Computed values

Calculations on initially bare Mo(211), after adsorbing 4.1 Br per nm² (0.97 nm² cell) with rev-vdW-DF2//r2SCAN+rVV10 (remark: r2SCAN+rVV10 missed its lab check on level shifts; r2SCAN+rVV10's magnetism here may be an artefact) yield a work function of 4.79 eV and a change in work function from the unmodified surface of 0.44 eV.

Calculations on Fe on Ga's site next to interstitial F in wurtzite GaN (P63mc) (net spin 3 μB at charge +1 and 4 μB at charge 0, in a metastable form at charge +1) with r²SCAN (remark: the same atoms are lower as another defect; the pair isn't bound at some charges; one charge would lose its carrier to a band; from an extrapolated curve; such values missed their lab check) yield a relaxation energy (charge +1, from the geometry of charge 0) of 0.21 eV and a Huang Rhys factor (charge +1, from the geometry of charge 0) of 3.9.

With r2SCAN+rVV10, we obtain for a surface O atom (bonded to 2 Hf, and to Hf of the adsorbate; 0.2 Å below the adsorbate-free surface's top heavy atom) beside intact adsorbed Hf(NMe2)4 on fluorinated monoclinic HfO$_{2}$(001) surface with 7.6 bridging F atoms per nm² (adsorbed at a surface density of 0.95 × 10¹⁴ per cm²) (remark: one of several forms of this termination; the surface is metastable, as it has a lower form) a shortest bond length O-Hf of 2.03 Å, a longest bond length O-Hf of 2.07 Å and a bond length O-Hf (to the adsorbate) of 2.16 Å.

Calculations on the reaction Rh(EtCp)(chd)* + O* → Rh(chd)* + cyclo[C(CH2CH3)CH(O)CHCHCH]* on Rh(100) (chd: 1,3-cyclohexadiene) with harmonic transition-state theory on rev-vdW-DF2 (remark: this method missed its lab check on barriers; the path may rise further; only an estimate, as no saddle converged) yield a log10 of the forward rate constant in s⁻¹ (200 °C, per site at unit coverages) of 7.1, a log10 of the forward rate constant in s⁻¹ (300 °C, per site at unit coverages) of 8.0, a log10 of the forward rate constant in s⁻¹ (400 °C, per site at unit coverages) of 8.7 and a log10 of the backward rate constant in s⁻¹ (300 °C, per site at unit coverages) of -8.0.

With RPBE on rescaled rev-vdW-DF2 geometries, we obtain for Zr in place of one Si atom 4.5 Å below the Mo/Si-terminated tetragonal MoSi2(110) surface (remark: the same calculation in rev-vdW-DF2 missed its lab check on pure metals) a substitution energy (Zr taken from solid Zr, Si returned to solid Si) of 1.90 eV.

Calculations on an isolated Hf atom on 2×1-reconstructed Si(100) with each dimer atom capped by one Cl with r2SCAN+rVV10 (remark: probably depends on the cell's size) yield a distance to the nearest Si atom (at the easiest hop's saddle) of 2.61 Å, a height above the clean surface's outermost atom (at the easiest hop's saddle) of -1.83 Å and a magnitude of its Hirshfeld spin moment (at the easiest hop's saddle) of 0.01 μB.

With LAK on r2SCAN geometries, we obtain for an In atom (with a share of the trapped electrons; neighbours O at 2.12, 2.18 and 2.23 Å; nearest metal In at 3.05 Å; 3.04 Å from the defect) at an O vacancy holding one H (charge -1; as H on metal; the missing O was bonded to 2 In and 2 Zn; nearest metals Zn at 1.8 Å, Zn at 1.9 Å, In at 2.4 Å, In at 3.1 Å and Zn at 3.5 Å) in a-InGaZnO (In:Ga:Zn = 2:1:3) (remark: such values missed their lab check, which had only other elements; a learned potential made the glass; the structure isn't a minimum in HSE06; it may ionize in a larger cell; metals trap two of the electrons, and in HSE06 such forms are almost never as stable as charge +1) a quadrupole coupling C_Q of ¹¹⁵In of 323 MHz and a field-gradient asymmetry η of 0.34.

Calculations on a slab model of the antipolar orthorhombic Pbca Hf$_{0.5}$Zr$_{0.5}$O$_{2}$ (010) surface (free-standing, 6 cation layers) (indexed with a = 10.0 Å, b = 5.2 Å, c = 5.1 Å, alternating Hf/Zr layers, coverage of 2 HF per 51 Å² surface cell on each side) with r2SCAN on r2SCAN+rVV10 geometries (remark: not checked against measurements; the bare film is only metastable) yield an energy change from the bare film (per HF taken up, negative if favorable) of -2.713 eV.

With HSE, we obtain for interstitial Ag in 4H-SiC (4H polytype, charge 0, spin 1/2, about Cs symmetry, nucleus: Ag with 5 C at 2.00 to 2.44 Å and 5 Si at 2.15 to 2.46 Å, part of the defect, 2.15 Å from the atom with the most spin) (remark: transition-metal guests' couplings missed their lab check; this charge is never the stable one) a principal ¹⁰⁷Ag hyperfine value (smallest in size) of 1.99 MHz, a principal ¹⁰⁷Ag hyperfine value (middle in size) of 11.7 MHz, a principal ¹⁰⁷Ag hyperfine value (largest in size) of 13.9 MHz and a core-polarization part of the isotropic ¹⁰⁷Ag hyperfine coupling of 0.55 MHz.

Calculations on oxygen vacancy in amorphous In–Ti–O (In:Ti = 5:1) with DD-PBE0 (remark: a learned potential made the glass; leaves out levels buried in the valence band; some of its traps are shallow in r2SCAN, and may ionise in a larger cell) yield a standard deviation over sites of the filled Kohn-Sham defect level (charge 0) of 0.41 eV.

With r²SCAN, we obtain for a Ga atom (bonded to 4 O; 2.75 Å from the defect) at interstitial H (charge -1; as a hydroxyl; nearest metals Ga at 2.4 Å, Zn at 2.5 Å, Ga at 2.7 Å, Zn at 2.8 Å and Ga at 2.9 Å) in amorphous Ga-Zn oxide (Ga:Zn = 2:1) (remark: not checked against measurements; a learned potential made the glass; metals trap two of the electrons; includes a lasting rearrangement of the glass; without the cell's charged background, about 0.2 eV higher per unit of positive charge; with the core hole its sign may differ) an initial-state Ga 1s binding-energy shift (relative to its element's mean in the defect-free film) of -0.08 eV and an initial-state Ga 1s binding-energy shift (relative to the same atom without the defect) of -0.04 eV.

Calculations on the second intermediate in the aqueous cleavage of the Sn-O bond of Sn(OH)3-OSi(OH)3 (a cluster model of a silicate of Sn) by HF2⁻ (3 further explicit waters, etchant at 1 mol/L, a path on which the metal first binds the new group; at this point: with the bond whole and a new group other than water on the metal) with B3LYP-D4/C-PCM yield a Sn-O distance (bond to the leaving group) of 2.263 Å.

Calculations on the etch step (*O)2SiF2 + CHF3(g) → (*O)SiF3 + *OCHF2 (CHF3 breaking the Si-O back bond; once the site has reacted with 1 HF) on amorphous SiO$_{2}$ with an areal fluorine density of 4.1 atoms/nm² (reacting Si: initial d(Si-F) = 1.56, 1.57 Å, d(Si-O) = 1.60, 1.60 Å, 1.60 Å bond broken, 1.45 nm² supercell) with HSE06-D3(BJ)//r2SCAN+rVV10 (remark: one edge is a state of the slab's back; one patch of a glass that a learned potential made; one site of one small amorphous model; the surface is metastable, as it has a lower form) yield a calculated gap of the thin slab with its surface states (before the step) of 7.67 eV, a highest occupied level of the slab (before the step, relative to vacuum) of -9.83 eV, a lowest unoccupied level of the slab (before the step, relative to vacuum) of -2.16 eV, a calculated gap of the thin slab with its surface states (at the transition state) of 3.79 eV and a calculated gap of the thin slab with its surface states (with the products adsorbed) of 7.70 eV.

With r2SCAN+rVV10//rev-vdW-DF2, we obtain for CH3OH adsorbed on Ir(111) precovered with 1.9 (Cp) per nm² (1.61 nm² cell) (remark: the same calculation in rev-vdW-DF2 missed its lab check on clean surfaces; the layer has a lower arrangement that the search missed; the clean surface's cell may differ in width; it binds differently on the clean surface) a change in adsorption energy from the clean surface (positive if weaker) of 0.26 eV.

With r2SCAN on PBEsol geometries, we obtain for Ti randomly substituted for W in WC (P$\bar{6}$m2) (24% of W sites, equivalent to 11.8 per 100 total lattice sites) a rough share of the projected density of states at the Fermi level (on W) of 59 %, a rough share of the projected density of states at the Fermi level (on C) of 13 % and a rough share of the projected density of states at the Fermi level (on Ti) of 28 %.

Calculations on an O atom (bonded to C) of intact adsorbed CO on hydroxylated ($\bar{1}$11) face of monoclinic-phase ZrO$_{2}$ bearing 4.5 bridging OH groups per square nanometer (adsorbed at a surface density of 0.75 × 10¹⁴ per cm²) with r2SCAN on r2SCAN+rVV10 geometries (remark: less sure, as electrons probably drifted into a level that the hole pulls down) yield a Bader charge of O (with the core hole, counting its charge) of -0.65 e and an adsorbate's gain of Bader electrons with the core hole (which overstates the charge transfer) of 0.51.

Calculations on a Zn atom (bonded to 4 O; 3.09 Å from the defect) at an O vacancy holding one H (charge -1; as H on metal; the missing O was bonded to 1 In and 2 Zn; nearest metals Zn at 1.7 Å, In at 1.9 Å, Zn at 2.0 Å, Zn at 3.1 Å and Zn at 3.4 Å) in amorphous In-Zn-O with In:Zn = 1:1 with LAK on r2SCAN geometries (remark: such values missed their lab check; a learned potential made the glass; it may ionize in a larger cell; metals trap two of the electrons, and in HSE06 such forms are almost never as stable as charge +1) yield a quadrupole coupling C_Q of ⁶⁷Zn of -29.9 MHz.

Calculations on B-site-doped BP (F-43m) with 6.7×10²⁰ C atoms per cm³ (1.56% of that sublattice) (non-SOC calculation, ordered array of neutral impurities, host at its undoped r2SCAN lattice constants) with TASK on r2SCAN geometries (remark: not checked against measurements) yield a Fermi level above the conduction band edge (undoped host with as many electrons in jellium) of 0.199 eV.

Calculations on a Pd-for-Si substitution in zinc-blende GeSi with HSE yield a highest stable charge of 1 e.

With r2SCAN molecular dynamics, we obtain for the recoil ejection of AlCl from the surface of reconstructed a-Al$_{2}$O$_{3}$ surface with OH, where Cl has displaced OH at 5.4 per square nanometre (kick along the outward normal to the group fragment of 1 Al and 1 Cl as a whole with ligands that it shared with its neighbours, which has 3 Al-O and 1 Cl-Al bonds to the surface and whose Al lies 3.80 Å below the highest atom, 1.11 nm² cell at 0 K, one trajectory after a recoil of 28.84 eV) (remark: a learned potential made the glass) a gain in potential energy (at 47.98 fs) of 13.34 eV, a gain in potential energy (at 56.17 fs) of 14.03 eV, a gain in potential energy (at 64.92 fs) of 14.67 eV, a gain in potential energy (at 73.92 fs) of 14.90 eV, a gain in potential energy (at 84.36 fs) of 15.09 eV and a gain in potential energy (at 94.08 fs) of 15.17 eV.

With r²SCAN, we obtain for a Zn atom (bonded to 4 O; 3.84 Å from the defect) at interstitial H (charge +1; as a hydroxyl; nearest metals Ga at 2.4 Å, Zn at 2.6 Å, In at 3.0 Å, Ga at 3.1 Å and Zn at 3.3 Å) in a-InGaZnO (In:Ga:Zn = 1:3:2) (remark: such values missed their lab check; a learned potential made the glass) a quadrupole coupling C_Q of ⁶⁷Zn of 19.4 MHz and a field-gradient asymmetry η of 0.66.

With RPBE, we obtain for a single Ni adatom on 1.5% biaxially tensile-strained Ta(110) (remark: not checked against measurements) a hopping diffusion barrier in the easiest direction of 0.479 eV.

With r2SCAN with a full core hole, we obtain for an O atom (neighbours Ga at 1.89 Å (which has 4 O), Ga at 1.90 Å (4 O), Ga at 1.99 Å (4 O), Zn at 2.48 Å (4 O); 2.62 Å from the defect) at an O vacancy (charge +2; the missing O was bonded to 1 Ga and 3 Zn; nearest metals Ga at 2.2 Å, Zn at 2.7 Å, Zn at 2.8 Å, Zn at 2.8 Å and Zn at 3.1 Å) in amorphous Ga-Zn-O with Ga:Zn = 1:1 (smeared by 1 eV, energy axis anchored to the peak position measured for ZnO) (remark: not checked against measurements; a learned potential made the glass; includes a lasting rearrangement of the glass) a peak cross-section of the O K-edge absorption (the only peak) of 1.71 Mb.

With r2SCAN-D4//ωB97X-D3(BJ), we obtain for the gas-phase protolysis Rh(EtCp)(chd) + CH3OH → Rh(CH3O)(chd) + EtCpH (EtCpH: 1-ethylcyclopentadiene, chd: 1,3-cyclohexadiene) (remark: the same calculation in ωB97M-V missed its lab check on activation energies; the saddle lies below the separated products) an activation enthalpy at 298 K (from separated reactants, singlet path) of 101.7 kJ/mol.

With HISS, we obtain for a Mg-for-Si substitution neighboring antisite Si on the N sublattice in beta-Si$_{3}$N$_{4}$ (N site, CN = 3 (Si), d$_{avg}$ = 1.73 Å, M = 1 μB (q = 0), 0 μB (q = -1), metastable at q = 0) (remark: it has rearranged away from the named sites; such values missed their lab check) an emission width at 0 K (electron capture at charge 0) of 0.53 eV and an emission width at 0 K (hole capture at charge -1) of 0.54 eV.

Calculations on an O atom (bonded to 2 In and 1 Ga at 1.85 to 2.22 Å) in amorphous In-Ga-O with In:Ga = 1:1 (sample 8, generated by quenching, no defect introduced) with r²SCAN (remark: such values missed their lab check; a learned potential made the glass) yield a quadrupole coupling C_Q of ¹⁷O of 4.48 MHz and a field-gradient asymmetry η of 0.82.

With GGA-PBEsol, we obtain for monoclinic P21/c HfO$_{2}$ co-doped with Sc (9.38%) and V (9.38%) on the cation sublattice (stress-free, Hf$_{26}$Sc$_{3}$V$_{3}$O$_{64}$ SQS supercell, one configuration) (remark: not checked against measurements) a mean optical permittivity of 5.41.

With r2SCAN+rVV10, we obtain for Hf$_{0.5}$Zr$_{0.5}$O$_{2}$ (polar orthorhombic Pca2₁) doped with Sr on 3.12% of the cation sublattice and charge-balanced by vacancies on 1.56% of O sites (film orientation (111), biaxial strain +1%, one Zr$_{16}$Hf$_{15}$SrO$_{63}$ SQS, switching path: uniform, via Pbcm, oxygen through the cation planes) (remark: not checked against measurements) a switching barrier of 151.5 meV per formula unit, an energy of the reversed state relative to the start, with the dopants left in place of 0.8 meV per formula unit, a spontaneous polarization (half the charge switched along c) of 66.7 μC/cm² and a spontaneous polarization (normal to the film) of 38.4 μC/cm².

Calculations on substitutional Al neighboring a C self-interstitial in C (Fd$\bar{3}$m) (Cs-symmetric defect, net charge -2) with HSE06 at r2SCAN's lattice (remark: the defect has a further local mode, which wasn't calculated) yield a bond length C-C (the shortest at the defect) of 1.324 Å.

Calculations on the recoil ejection of MoO from the surface of monolayer of MoS2, then modified (S replaced by 2 O: 2.9 per nm²) (outward normal recoil direction for the entire MoO unit, held by 1 Mo-S and 3 Mo-O bonds to the surface, Mo 1.53 Å below the uppermost atom, 1.40 nm² slab at 0 K) with r2SCAN+rVV10 on r2SCAN geometries (remark: not checked against measurements) yield a frozen-atom removal energy (to take neutral MoO far away with every atom frozen) of 10.15 eV.

With r²SCAN, we obtain for an Au-for-Rh substitution in RhSi (Pnma) a Bader charge of Au of -0.84 e, a magnetic moment of Au of 0 μB, a relaxation volume of 5.0 Å³, a shortest Au-Si distance of 2.50 Å and a shortest Au-Rh distance of 2.80 Å.

With HSE, we obtain for a Si-for-Al substitution neighboring a Ti-for-Al substitution in wurtzite AlN (q = +1, S = 1/2, approximately C1 symmetry) a net spin on all the Al atoms of 0.04 electrons, a net spin on all the N atoms of 0.08 electrons, a net spin on all the Si atoms of 0.01 electrons and a net spin on all the Ti atoms of 0.87 electrons.